Calculated properties

- Cu (100), bare, reaction Hf(NEtMe)4 → C12H31HfN4* + H* (by C-H scission; Hf(NEtMe)4 = tetrakis(ethylmethylamido)hafnium), A = 1.01 nm² per cell: r2SCAN+rVV10 (remark: crowded by its periodic images) Bader charge of the reacting Cu atom at the transition state 0.17 e, Bader charge of the reacting C atom at the transition state 0.31 e, Bader charge of the reacting H atom at the transition state -0.17 e